Simulation summary

Within r²SCAN, the (101̄0) FeSc₆Sb₂ surface (space group P6̄2m, No. 189) is found to have a work function of 3.3 eV.
Within r²SCAN, the (100) η-Fe₆W₆C surface is found to have a work function of 4.2 eV.
Within r²SCAN, the (101) Pt₂CoCr surface (space group P4/mmm, No. 123) is found to have a work function of 4.5 eV.
The (100) surface of Ti3CO (space group C2/c) was studied in r²SCAN, where its work function equals 4.5 eV.
Within r²SCAN+rVV10, the (101̄1) ordered Hf₀.₂₅Ti₀.₇₅ surface (space group P6/mmm, No. 191) is found to have a work function of 3.7 eV.
the (310) Sn₂Pd₃Sb surface (space group Cmcm, No. 63) was studied in RPBE, where its work function equals 4.2 eV.
the (101̄2) Rh₃Y surface (space group P6₃/mmc, No. 194) was studied in r²SCAN+rVV10, where its work function equals 3.9 eV.
Within r²SCAN, the (201) RhFeNb₆ surface (space group Pm3̄, No. 200) is found to have a work function of 4.0 eV.